Within harmonic phonons (r²SCAN+U+rVV10, with PBEsol+U's Born charges), triclinic CuNi4O5 (P-1) is found to have a lowest optical phonon at Γ (negative if imaginary) by r2SCAN+U of 152 cm⁻¹, a highest phonon at Γ without the LO shift by r2SCAN+U of 538 cm⁻¹, a lowest phonon among the waves that double the cell (negative if imaginary) by r2SCAN+U of 87 cm⁻¹, a most imaginary phonon (negative, or 0 if there is none) by r2SCAN+U of 0 cm⁻¹, a top of the phonon spectrum by r2SCAN+U of 580 cm⁻¹ and a mean phonon frequency by r2SCAN+U of 321 cm⁻¹.